Computed values

crystal, case, theory, remark, ¹⁷O a_iso [MHz], ¹⁷O HFC tensor principal value of least magnitude [MHz], principal ¹⁷O hyperfine coupling constant of intermediate magnitude [MHz], largest-magnitude principal component of the oxygen-17 hyperfine interaction [MHz]
amorphous InGaZnO4 (a-InGaZnO4), "O atom (neighbours Ga at 1.85 Å (which has 4 O), Ga at 1.85 Å (3 O), In at 2.14 Å (5 O); 2.66 Å from the defect) at an O vacancy (charge +1; the missing O was bonded to 1 In, 1 Ga and 1 Zn; nearest metals Zn at 1.9 Å, Ga at 2.0 Å, In at 2.6 Å, Ga at 2.6 Å and In at 2.9 Å)", DFT (r2SCAN), not checked against measurements; a learned potential made the glass; it may ionize in a larger cell; this form is never the stable one in HSE06, -54.1, -44.2, -44.5, -73.7
a-InGaZnO (In:Ga:Zn = 2:3:1), "O atom (neighbours Ga at 1.82 Å (which has 4 O), In at 2.10 Å (6 O), In at 2.17 Å (3 O); 2.78 Å from the defect) at an O vacancy holding one H (charge 0; as H on metal; the missing O was bonded to 2 Ga and 1 Zn; nearest metals Zn at 2.1 Å, In at 2.1 Å, In at 2.5 Å, Ga at 3.2 Å and Ga at 3.6 Å)", DFT (r2SCAN), not checked against measurements; a learned potential made the glass; this form is never the stable one in HSE06, -65.8, -55.8, -55.9, -85.5
amorphous Ga2O3 (a-Ga2O3), "O atom (neighbours Ga at 1.77 Å (which has 4 O), Ga at 1.78 Å (3 O); 3.28 Å from the defect) at an O vacancy (charge +1; the missing O was bonded to 4 Ga; nearest metals Ga at 1.7 Å, Ga at 2.1 Å, Ga at 2.2 Å, Ga at 2.3 Å and Ga at 3.3 Å)", DFT (r2SCAN), not checked against measurements; a learned potential made the glass; this form is never the stable one in HSE06, -26.9, -16.3, -17.3, -47.1
a-InGaZnO (In:Ga:Zn = 1:3:2), "O atom (neighbours Ga at 1.93 Å (which has 5 O), Ga at 1.93 Å (5 O), In at 2.09 Å (5 O); 3.69 Å from the defect) at an O vacancy (charge +1; the missing O was bonded to 1 In, 1 Ga and 1 Zn; nearest metals In at 2.3 Å, Zn at 2.3 Å, Ga at 2.6 Å, Zn at 3.2 Å and Ga at 3.6 Å)", DFT (r2SCAN), not checked against measurements; a learned potential made the glass; it may ionize in a larger cell; this form is never the stable one in HSE06, -50.0, -37.9, -38.1, -74.0
"gallium zinc oxide (amorphous, 1 Ga per 2 Zn)", "O atom (neighbours Ga at 1.86 Å (which has 4 O), Zn at 1.96 Å (4 O), Zn at 1.97 Å (4 O), Zn at 2.49 Å (5 O); 2.42 Å from the defect) at an O vacancy (charge +1; the missing O was bonded to 2 Ga and 1 Zn; nearest metals Zn at 1.8 Å, Ga at 1.9 Å, Ga at 2.3 Å, Zn at 2.8 Å and Ga at 3.4 Å)", DFT (r2SCAN), not checked against measurements; a learned potential made the glass; it may ionize in a larger cell; this form is never the stable one in HSE06, -97.0, -81.0, -81.0, -130
a-InGaZnO (In:Ga:Zn = 4:2:3), "O atom (neighbours In at 2.19 Å (which has 4 O), In at 2.21 Å (5 O), In at 2.26 Å (6 O), In at 2.35 Å (4 O); 2.92 Å from the defect) at an O vacancy (charge +1; the missing O was bonded to 1 In, 1 Ga and 1 Zn; nearest metals In at 1.5 Å, Zn at 2.1 Å, Zn at 2.8 Å, Ga at 3.2 Å and Ga at 3.4 Å)", DFT (r2SCAN), not checked against measurements; a learned potential made the glass; this form is never the stable one in HSE06, -73.0, -62.9, -63.0, -93.0
a-InGaZnO (In:Ga:Zn = 5:1:6), "O atom (neighbours Zn at 1.96 Å (which has 4 O), Zn at 2.13 Å (4 O), In at 2.17 Å (5 O), In at 2.30 Å (4 O); 2.91 Å from the defect) at an O vacancy holding one H (charge 0; as H on metal; the missing O was bonded to 2 In and 2 Zn; nearest metals In at 1.8 Å, In at 2.0 Å, In at 2.5 Å, Zn at 2.5 Å and Zn at 2.8 Å)", HSE06 on r²SCAN geometries, not checked against measurements; a learned potential made the glass; it may ionize in a larger cell; this form is never the stable one in HSE06, -64.7, -54.5, -54.7, -84.8
amorphous Ga-Zn oxide (Ga:Zn = 1:5), "O atom (neighbours Zn at 1.90 Å (which has 4 O), Zn at 1.94 Å (5 O), Zn at 1.97 Å (4 O); 2.48 Å from the defect) at interstitial H (charge 0; as H on metal; nearest metals Zn at 1.7 Å, Zn at 1.8 Å, Zn at 2.4 Å, Zn at 2.7 Å and Zn at 3.4 Å)", HSE06 on r²SCAN geometries, a learned potential made the glass; the structure isn't a minimum in HSE06; this form is never the stable one in HSE06, -22.0, 7.4, 8.1, -81.4
a-InGaZnO (In:Ga:Zn = 1:3:6), "O atom (neighbours Ga at 1.85 Å (which has 4 O), Zn at 1.89 Å (3 O), Zn at 1.99 Å (4 O); 3.27 Å from the defect) at an O vacancy (charge +1; the missing O was bonded to 4 Zn; nearest metals Zn at 1.9 Å, Zn at 2.0 Å, Zn at 2.8 Å, Zn at 2.9 Å and Zn at 3.2 Å)", HSE06 on r²SCAN geometries, not checked against measurements; a learned potential made the glass; this form is never the stable one in HSE06, -34.7, -28.7, -29.1, -46.3
"gallium zinc oxide (amorphous, 1 Ga per 1 Zn)", "O atom (neighbours Ga at 1.84 Å (which has 3 O), Ga at 1.87 Å (4 O), Zn at 1.94 Å (3 O); 2.91 Å from the defect) at an O vacancy (charge +1; the missing O was bonded to 2 Ga and 2 Zn; nearest metals Ga at 1.9 Å, Zn at 1.9 Å, Zn at 2.5 Å, Zn at 3.0 Å and Ga at 3.1 Å)", LAK on r²SCAN geometries, not checked against measurements; a learned potential made the glass; this form is never the stable one in HSE06, -91.0, -83.0, -83.0, -106
"indium gallium oxide (amorphous, 1 In per 2 Ga)", "O atom (neighbours Ga at 1.85 Å (which has 4 O), Ga at 1.88 Å (4 O), In at 2.09 Å (5 O); 2.36 Å from the defect) at interstitial H (charge 0; as H on metal; nearest metals Ga at 2.0 Å, Ga at 2.7 Å, Ga at 2.8 Å, Ga at 3.0 Å and Ga at 3.1 Å)", LAK on r²SCAN geometries, a learned potential made the glass; this form is never the stable one in HSE06, -41.1, -32.4, -32.9, -58.1